First-principles data

polar orthorhombic (Pca21) Hf0.5Zr0.5O2 with Ti on 6.25% of the cation sites, (111) film at 0% biaxial strain, one quasi-random Hf15Zr15Ti2O64 cell, single domain, axis 1 the long one and 3 along the polarization as counted from fluorite by DFT-PBEsol (remark: not checked against measurements) -> elastic constant C11 341 GPa, elastic constant C22 376 GPa, elastic constant C33 367 GPa, elastic constant C23 119 GPa, elastic constant C13 96 GPa, elastic constant C12 129 GPa
α-PbO<sub>2</sub>-like TiO<sub>2</sub> with 1 Ti → Ba and 1 O vacancy per 12-formula-unit cell, lowest in energy of the arrangements tried, cell shape and volume relaxed by DFT-PBEsol (remark: the same calculation in r2SCAN+rVV10 missed its lab check; the rutile cell is probably only metastable; the rutile cell is partly reconstructed; the rutile cell can't hold a distortion that may lower it; the α-PbO2-type cell is probably only metastable; the α-PbO2-type cell is partly reconstructed; these methods wrongly put other TiO2 phases below rutile; the α-PbO2-type cell's phonons weren't tested) -> energy relative to the rutile phase -94.0 meV per formula unit
shorted metal/AlN/metal structure ((0001)-oriented wurtzite film, Ru(0001) electrodes), 6 cation planes thick, hcp Ru strained to fit the film, abrupt single-domain model, at the interface that the polarization points toward by r2SCAN+rVV10 (remark: not checked against measurements) -> areal density of contacts from the film's Al to the electrode's Ru 24.0 per nm², shortest length of contacts from the film's Al to the electrode's Ru 2.63 Å, mean length of contacts from the film's Al to the electrode's Ru 2.86 Å
pristine Ru(0001), Hf atom (bonded to 4 I, and to 3 Ru of the surface) of intact adsorbed HfI4, areal coverage of 0.99 per square nanometer by RPBE ΔSCF on r2SCAN+rVV10 geometries (remark: not checked against measurements; partly dissociated, with a bond stretched by over 18%; less sure for a transition metal in a compound) -> core-level Hf 4f7/2 binding-energy shift (relative to Hf bonded to 4 I in gaseous HfI4, after adding the adsorbate-free surface's work function) -3.02 eV
SiF<sub>2</sub>Cl⁻ + Br dissociation channel of electron attachment to an isolated SiF<sub>2</sub>ClBr molecule by B2GP-PLYP-D3(BJ)//ωB97X-D3(BJ) (remark: not checked against measurements) -> thermochemical threshold energy at 0 K 1.53 eV
BBB* dissociation to B2* + B* at the (111) surface of iridium by rev-vdW-DF2 (remark: this method missed its lab check) -> activation barrier from the adsorbed reactant 0.67 eV
gas-phase reaction SnH2F2 → SnH2F + F by CCSD(T)//PBE0-D3(BJ) -> bond dissociation enthalpy at 298 K 494.0 kJ/mol
isolated neutral Sr–Tl diatomic system, collision: head-on, energy: CM frame, electronic state: lowest found by scalar-relativistic ωB97M-V (remark: not checked against measurements) -> distance of closest approach (at 300 eV) 0.981 Å, distance of closest approach (at 1000 eV) 0.729 Å, distance of closest approach (at 3000 eV) 0.529 Å
NiSi<sub>2</sub> [Fm-3m], off-center substitutional Cl at the Si site by DFT-r2SCAN (remark: not checked against measurements; the real crystal may never be dilute in its defects) -> formation energy relative to that of Cl's most stable site (extreme Ni-rich limit, where a native defect costs no energy) 0.00 eV, formation energy relative to that of Cl's most stable site (extreme Si-rich limit, where a native defect costs no energy) 0.00 eV, formation energy relative to that of Cl's most stable site (chemical potentials midway between their two extremes) 0.00 eV
WSe<sub>2</sub> (2H, freestanding monolayer, 4% biaxial tension) with N in place of one Se atom by rev-vdW-DF2 (remark: such values missed their lab check) -> transition level above valence band (+1/0) -0.05 eV, transition level below conduction band (+1/0) 1.14 eV, transition level relative to the vacuum level (+1/0) -5.47 eV, transition level above valence band (0/-1) 0.74 eV, transition level below conduction band (0/-1) 0.35 eV, transition level relative to the vacuum level (0/-1) -4.68 eV
sinoite (Si<sub>2</sub>ON<sub>2</sub>), Si-site Pb (PbSi) by r2SCAN with HSE06 band edges (remark: spin-orbit coupling matters here, and is left out; a charge may not be stable; an unsure finite-size correction; the carriers may be the host's own; the host's gap may be too narrow) -> transition level above valence band (-2/-4) 6.47 eV, transition level below conduction band (-2/-4) 0.15 eV
a-InGaZnO<sub>4</sub> (low density, 5.24 g/cc), O atom (bonded to 2 Ga and 1 Zn; 3.65 Å from the defect) at interstitial H (charge -1; as a hydroxyl; nearest metals Ga at 2.4 Å, Zn at 2.5 Å, Ga at 2.6 Å, Zn at 2.6 Å and Zn at 3.0 Å) by LAK on r2SCAN geometries (remark: such values missed their lab check; a learned potential made the glass; metals trap two of the electrons, and in HSE06 such forms are almost never as stable as charge +1; includes a lasting rearrangement of the glass) -> quadrupole coupling C_Q of ¹⁷O 5.28 MHz